Simulation summary

Within HSE, B2O2NH [Cc] is found to have a theoretical min. direct gap of 9.77 eV, a volumetric mass density of 2.99 g/cc and an energy relative to the most stable decomposition products of 58 meV atom⁻¹.